{"compound": "amorphous oxide with a metal composition of In:Ga:Zn = 1:4:1", "system": "O atom (bonded to 3 Ga at 1.81 to 2.12 Å), defect-free, quenched sample 6", "method": "LAK on r2SCAN geometries", "remark": "such values missed their lab check; a learned potential made the glass", "C_Q(¹⁷O) [MHz]": 4.80}